{"formula": "sphalerite-type CdTe", "case": "Te-on-Cd antisite defect, charge 0, atom: Cd with 4 Te at 2.76 to 2.88 Å, 4.6 Å from the defect", "xc": "PBEsol ΔSCF on r2SCAN geometries", "remark": "such values missed their lab check, which had only other elements", "Cd 3d XPS chemical shift relative to the defect-free host [eV]": -0.17}